Simulation summary

monoclinic K₂TaBr₆ (P2₁/c) by HSE => theoretical smallest valence-to-conduction band separation at the same k-point 1.33 eV
GaSiSe3 (C2/m) by HSE => theoretical smallest valence-to-conduction band separation at the same k-point 2.38 eV, theoretical Eg (with SOC) 2.07 eV
orthorhombic AgNb₃O₈ (Ibam) by HSE => theoretical smallest valence-to-conduction band separation at the same k-point 3.04 eV, theoretical Eg (with SOC) 3.00 eV
orthorhombic CsTlPuO₄ (Imma) by HSE => theoretical smallest valence-to-conduction band separation at the same k-point 2.46 eV
orthorhombic CaYCuS₃ (Pnma) by HSE => theoretical smallest valence-to-conduction band separation at the same k-point 2.24 eV, theoretical Eg (with SOC) 2.24 eV
orthorhombic CaSc₂S₄ (Pnma) by GW (G₀W₀@r2SCAN) => theoretical smallest valence-to-conduction band separation at the same k-point 2.82 eV, quasiparticle residue at the top of the valence band 0.76, Z_CBM 0.76
C7H6N2O8 (C2) by r2SCAN+rVV10 => theoretical smallest valence-to-conduction band separation at the same k-point 2.64 eV
rhombohedral CdAlSbS (R3m) by GW (G₀W₀@r2SCAN) => theoretical smallest valence-to-conduction band separation at the same k-point 1.31 eV, quasiparticle residue at the top of the valence band 0.77, Z_CBM 0.79, theoretical Eg (with SOC) 1.12 eV, theoretical minimum direct band gap with spin-orbit coupling 1.12 eV